{"formula": "Sc3FeSn", "sg": "Pm-3m", "xc": "PBEsol+SOC", "electronic DOS in a window of about ±0.2 eV centered on the Fermi energy [states/eV per atom]": 0.728}